zinc-doped Hf$_{0.5}$Zr$_{0.5}$O$_{2}$ in the polar Pca2_1 phase, Zn on 3.12% of cation sites with compensating V_O on 1.56% of O sites, Zr$_{16}$Hf$_{15}$ZnO$_{63}$ SQS (one configuration), (001) film strained biaxially by +2%, collective polarization reversal with role reversal of polar and spacer layers | r²SCAN+rVV10 | mean anion travel with respect to the cation sublattice: 0.498 Å | effective charge of an anion over its travel: -1.88 e
ordered Hf$_{0.5}$Zr$_{0.5}$O$_{2}$ in Pc, pair made of C replacing O and F replacing O (CO–FO), polar orthorhombic phase, Hf and Zr in alternate (001) planes, charge -2, spin 1/2, on the O site with 1 Hf and 2 Zr at a mean 2.11 Å and the O site with 2 Hf and 2 Zr at a mean 2.19 Å, about C1 symmetry, nucleus: Zr with 7 O at 2.08 to 2.22 Å, 3.31 Å from the atom with the most spin | HSE06 | ∫(ρ↑ − ρ↓) dV over the atom's Voronoi cell: 0.117 electrons | s-orbital spin population in the atom's PAW sphere: 0.007 electrons | N$_{d}$↑ − N$_{d}$↓ in the atom's PAW sphere: 0.085 electrons